| formula | system | theory | remark | X-ray absorption cross-section σ at O K-edge peak 1 of 3 [Mb] | oxygen K-edge photoabsorption cross section at peak 2 of 3 [Mb] | absolute height of the 3rd of 3 oxygen K-edge absorption peaks [Mb] |
|---|---|---|---|---|---|---|
| amorphous In-Ga-O with In:Ga = 2:1 | O atom (neighbours Ga at 1.83 Å (which has 4 O), In at 2.12 Å (6 O), In at 2.18 Å (6 O)), quenched structure 1, no defects, broadening of 1 eV, energy axis shifted so the ZnO peak matches experiment | r2SCAN with half a core hole | not checked against measurements; a learned potential made the glass | 0.83 | 1.13 | 0.92 |